[r2SCAN+rVV10] monoclinic ordered CsBr0.5Cl2.5 (P2/m, no. 10): density = 3.47 g/cm³, energy above competing phases = -1 meV/atom, cohesive energy = 2.54 eV/atom
[optB86b-vdW] rhombohedral HgSbF3 (R3m, no. 160): density = 5.88 g/cm³, energy above competing phases = 106 meV/atom
[r²SCAN] monoclinic KCu3Te2 (C2/m, no. 12): density = 5.70 g/cm³, energy above competing phases = 20 meV/atom, cohesive energy = 3.24 eV/atom
[LDA] V6CoGa4 (P4/mmm): density = 7.29 g/cm³, states at Fermi level = 0.77 per eV per atom
[r²SCAN] tetragonal SrGa3Sn (I4mm, no. 107): density = 5.79 g/cm³, energy above competing phases = 59 meV/atom, cohesive energy = 3.11 eV/atom, states at Fermi level = 0.23 per eV per atom
[r²SCAN] monoclinic Na8Ir(HF2)F10 (C2/m, no. 12): density = 3.53 g/cm³, energy above competing phases = 94 meV/atom, cohesive energy = 3.84 eV/atom
[r2SCAN+D4] Si6IBr (P2/m): density = 3.20 g/cm³, energy above competing phases = 45 meV/atom
[r²SCAN] RuOsBeO (Pmc21): density = 12.52 g/cm³, energy above competing phases = 102 meV/atom, cohesive energy = 6.66 eV/atom, states at Fermi level = 0.38 per eV per atom
[r²SCAN] orthorhombic Na3VO4 (Pmn21, no. 31): density = 2.60 g/cm³, energy above competing phases = -82 meV/atom, cohesive energy = 4.75 eV/atom [expt.: Na3VO4 (cubic): density = 2.722 g/cm³]
[r2SCAN+rVV10] Na2TeO3 (P21/c): density = 4.30 g/cm³, cohesive energy = 3.86 eV/atom
[r2SCAN+rVV10] BaI4 (P-1): density = 4.95 g/cm³, cohesive energy = 2.84 eV/atom
[HSE06] rhombohedral CsTlH (R-3m, no. 166): density = 5.62 g/cm³
[vdW-DF-cx] PdTe (R-3m): density = 8.72 g/cm³, energy above competing phases = 67 meV/atom, states at Fermi level = 0.55 per eV per atom [expt.: PdTe (kotulskite, nickeline type, P63/mmc): density = 9.18 g/cm³]
[PBE] B2 PdBe (Pm-3m, no. 221): density = 8.47 g/cm³, energy above competing phases = -139 meV/atom, cohesive energy = 4.30 eV/atom, states at Fermi level = 0.49 per eV per atom [expt.: density = 8.54 g/cm³ (X-ray density)]
[r²SCAN] cubic LiIr2Al (Fm-3m, no. 225): density = 13.68 g/cm³, cohesive energy = 5.44 eV/atom, states at Fermi level = 0.675 per eV per atom
[r2SCAN+rVV10] rhombohedral YBiTe3 (R3m, no. 160): density = 6.55 g/cm³, energy above competing phases = 26 meV/atom, cohesive energy = 3.83 eV/atom [expt.: YBiTe3 (Bi2Te2S type, R-3m): density = 6.7 g/cm³ (X-ray density)]
[r²SCAN] Ca2MgF6 (P312): density = 2.90 g/cm³, energy above competing phases = 88 meV/atom, cohesive energy = 5.26 eV/atom
[r²SCAN] LiNbO3-type ZnSnO3 (R3c): density = 6.86 g/cm³, energy above competing phases = 32 meV/atom, cohesive energy = 4.39 eV/atom
[r2SCAN+rVV10] rhombohedral Mg2ScNbO6 (R3, no. 146): density = 4.31 g/cm³, energy above competing phases = 20 meV/atom, cohesive energy = 6.42 eV/atom
[PBE] LiBa2YPb2 (P-4m2): density = 6.00 g/cm³, energy above competing phases = 8 meV/atom, cohesive energy = 3.12 eV/atom, states at Fermi level = 0.02 per eV per atom
[r²SCAN] T2 phase W5SiB2: density = 15.96 g/cm³, energy above competing phases = -14 meV/atom, cohesive energy = 7.38 eV/atom, states at Fermi level = 0.48 per eV per atom
[r²SCAN] tetragonal NaLi2BN2 (I4mm, no. 107): density = 1.98 g/cm³, energy above competing phases = 9 meV/atom
[r²SCAN] scheelite-type NaReO4: density = 5.49 g/cm³, energy above competing phases = -191 meV/atom, cohesive energy = 5.31 eV/atom [expt.: density = 5.39 g/cm³ (298 K)]
[optB88-vdW] WMo2Te6 (P-6m2): density = 7.36 g/cm³
[r²SCAN] PdSiSe (Pca21): density = 6.61 g/cm³, energy above competing phases = 132 meV/atom, cohesive energy = 4.23 eV/atom
[r²SCAN] monoclinic Bi2CdS4 (C2/m, no. 12): density = 6.21 g/cm³, energy above competing phases = 4 meV/atom, cohesive energy = 3.03 eV/atom
[r²SCAN] LuGaSe2 (R3m): density = 6.43 g/cm³, cohesive energy = 4.37 eV/atom
[r²SCAN] LaPa3O9 (P3m1): density = 8.95 g/cm³, energy above competing phases = 21 meV/atom, cohesive energy = 7.63 eV/atom
[PBEsol] Li2PdSn2 (P-3m1): density = 6.23 g/cm³, states at Fermi level = 0.30 per eV per atom
[PBEsol] rhombohedral AgZnScS3 (R3m, no. 160): density = 4.24 g/cm³
[r2SCAN+rVV10] KAg5Se (P4/nmm): density = 7.68 g/cm³, energy above competing phases = 45 meV/atom, cohesive energy = 3.08 eV/atom, states at Fermi level = 0.14 per eV per atom
[r²SCAN] cubic Nb6HgPb (Pm-3, no. 200): density = 10.68 g/cm³, cohesive energy = 5.16 eV/atom, states at Fermi level = 1.339 per eV per atom